Simulation summary

Crystal  Space group  Method  Result
Ir<sub>3</sub>Zn  I4/mmm, No. 139  PET-OMAD-S (machine-learned potential)  VRH shear modulus G 155.7 GPa; polycrystalline Young's modulus (Hill) 401.1 GPa; C<sub>11</sub> 451.6 GPa; C<sub>12</sub> 250.7 GPa; C<sub>13</sub> 241.6 GPa; C<sub>33</sub> 469.3 GPa
Hf3Ta3W2C8  P2/m  MACE-MPA-0 (machine-learned potential)  VRH shear modulus G 204.9 GPa; polycrystalline Young's modulus (Hill) 512.7 GPa; maximum phonon frequency at Γ (simulation cell) 709.6 cm^-1; ΔE<sub>mix</sub> vs. R-3m Ta<sub>3</sub>WC<sub>4</sub> and R-3m Hf<sub>3</sub>WC<sub>4</sub> -22.47 meV per atom; Poisson's ratio (Voigt–Reuss–Hill average) 0.251; aggregate compressional wave velocity V<sub>P</sub> 6.633 km s⁻¹
Na<sub>2</sub>Pb<sub>2</sub>S<sub>3</sub>  C2/m, No. 12  MACE-MPA-0 (machine-learned potential)  VRH shear modulus G 12.71 GPa; polycrystalline Young's modulus (Hill) 32.53 GPa; Poisson's ratio (Voigt–Reuss–Hill average) 0.280; aggregate compressional wave velocity V<sub>P</sub> 3.038 km s⁻¹; polycrystalline transverse sound velocity 1.680 km s⁻¹; Debye temperature from elastic wave velocities 180.7 K
K<sub>2</sub>LiRhH<sub>6</sub>  Fm-3m, No. 225  DFT (r2SCAN)  VRH shear modulus G 20.05 GPa; polycrystalline Young's modulus (Hill) 50.38 GPa; C<sub>11</sub> 45.97 GPa; C<sub>12</sub> 28.73 GPa; C<sub>44</sub> 34.88 GPa; maximum phonon frequency at Γ (simulation cell) 1798 cm^-1
Ti<sub>2</sub>Si<sub>5</sub>C<sub>7</sub>  R3m, No. 160  PET-OMat-S (machine-learned potential)  VRH shear modulus G 99.06 GPa; polycrystalline Young's modulus (Hill) 252.3 GPa; C<sub>11</sub> 376.9 GPa; C<sub>12</sub> 103.0 GPa; C<sub>13</sub> 77.29 GPa; C<sub>33</sub> 402.0 GPa
Nb<sub>4</sub>Cr<sub>2</sub>RuPd  Pm, No. 6  PET-OMat-S (machine-learned potential)  VRH shear modulus G 84.77 GPa; polycrystalline Young's modulus (Hill) 223.1 GPa; maximum phonon frequency at Γ (simulation cell) 323.4 cm^-1; ΔE<sub>mix</sub> vs. Pm-3 Cr<sub>6</sub>RuPd and Pm-3 Nb<sub>6</sub>RuPd 60.20 meV per atom; Poisson's ratio (Voigt–Reuss–Hill average) 0.316; aggregate compressional wave velocity V<sub>P</sub> 5.937 km s⁻¹
CdHgZn<sub>2</sub>Se<sub>4</sub>  Pm, No. 6  DFT (PBEsol)  VRH shear modulus G 20.39 GPa; polycrystalline Young's modulus (Hill) 54.67 GPa; maximum phonon frequency at Γ (simulation cell) 215.8 cm^-1; ΔE<sub>mix</sub> vs. Pmn21 HgZnSe<sub>2</sub> and Pmn21 CdZnSe<sub>2</sub> 0.850 meV per atom; Poisson's ratio (Voigt–Reuss–Hill average) 0.341; aggregate compressional wave velocity V<sub>P</sub> 3.678 km s⁻¹
Zr3Au2Zn4  C2/m  PET-OMat-S (machine-learned potential)  VRH shear modulus G 52.50 GPa; polycrystalline Young's modulus (Hill) 135.8 GPa; Poisson's ratio (Voigt–Reuss–Hill average) 0.293; aggregate compressional wave velocity V<sub>P</sub> 4.301 km s⁻¹; polycrystalline transverse sound velocity 2.326 km s⁻¹; Debye temperature from elastic wave velocities 296.7 K
Ti<sub>2</sub>Ga<sub>5</sub>  P4/mbm, No. 127  PET-OMat-S (machine-learned potential)  VRH shear modulus G 50.53 GPa; polycrystalline Young's modulus (Hill) 126.6 GPa; C<sub>11</sub> 150.3 GPa; C<sub>12</sub> 24.48 GPa; C<sub>13</sub> 72.22 GPa; C<sub>33</sub> 135.0 GPa
TiW<sub>6</sub>  R-3, No. 148  PET-OMAD-S (machine-learned potential)  VRH shear modulus G 101.7 GPa; polycrystalline Young's modulus (Hill) 270.3 GPa; C<sub>11</sub> 400.9 GPa; C<sub>12</sub> 193.1 GPa; C<sub>13</sub> 192.9 GPa; C<sub>33</sub> 400.4 GPa
K<sub>2</sub>TeIBr<sub>3</sub>  Fmm2, No. 42  hybrid DFT (HSE06)  VRH shear modulus G 4.35 GPa; polycrystalline Young's modulus (Hill) 11.26 GPa; ΔE<sub>mix</sub> vs. I4/mmm K<sub>2</sub>TeI<sub>4</sub> and I4/mmm K<sub>2</sub>TeBr<sub>4</sub> 4.488 meV per atom; Poisson's ratio (Voigt–Reuss–Hill average) 0.293; aggregate compressional wave velocity V<sub>P</sub> 2.085 km s⁻¹; polycrystalline transverse sound velocity 1.129 km s⁻¹
LaTiAlGe2  I-4m2  PET-OMat-S (machine-learned potential)  VRH shear modulus G 43.33 GPa; polycrystalline Young's modulus (Hill) 110.7 GPa; C<sub>11</sub> 133.0 GPa; C<sub>12</sub> 71.48 GPa; C<sub>13</sub> 55.84 GPa; C<sub>33</sub> 119.1 GPa